Simulation summary

| Crystal | System | Method | Remark | Open-circuit longitudinal sound velocity along the c axis [km s⁻¹] |
|---|---|---|---|---|
| ZnO (wurtzite, P6_3mc) | -1% biaxial strain in the (0001) plane of the film | DFT-PBEsol | not checked against measurements | 6.57 |
| w-Al$_{0.67}$Sc$_{0.33}$N with 2.08% As on the anion sublattice | fully relaxed, single Al$_{32}$Sc$_{16}$N$_{47}$As SQS | DFT-PBEsol | - | 8.45 |